DFT results

r2SCAN+rVV10 gives LiHSe (P4/nmm) a formation energy of -0.7 eV/atom.
DFT-r2SCAN gives NaLiB<sub>2</sub>O<sub>4</sub> (I-4) a formation energy of -2.4 eV/atom.
HSEsol gives SrCaP<sub>2</sub>Se<sub>6</sub> (P2<sub>1</sub>) a formation energy of -1.1 eV/atom.
DFT-PBE gives silicon dioxide (Fdd2) a formation energy of -2.8 eV/atom. Experiment gives SiO2 (α-quartz, P3121) a formation enthalpy of -911 kJ/mol (298 K).
r2SCANh gives NaZnAlN<sub>2</sub> (P4<sub>2</sub>/m) a formation energy of -0.5 eV/atom.
DFT-r2SCAN gives La2CdGa2 (P4/mbm) a formation energy of -0.6 eV/atom.
HSEsol predicts that Pb<sub>3</sub>Se<sub>2</sub>Br<sub>2</sub> (C2/m) has a formation energy of -0.7 eV/atom.
r2SCAN+rVV10 predicts that RbMoO<sub>2</sub>F<sub>3</sub> (Imma) has a formation energy of -2.7 eV/atom.
DFT-PBE gives Ta<sub>2</sub>MnCo<sub>5</sub>B<sub>2</sub> (P4/mbm) a formation energy of -0.4 eV/atom.
DFT-r2SCAN predicts that Ti<sub>3</sub>P (I-4) has a formation energy of -0.9 eV/atom.
r2SCAN+rVV10 predicts that Cs<sub>4</sub>AgI<sub>3</sub> (Pm-3m) has a formation energy of -1.3 eV/atom.
r2SCAN+U predicts that Ag2FeF6 (P21) has a formation energy of -1.9 eV/atom.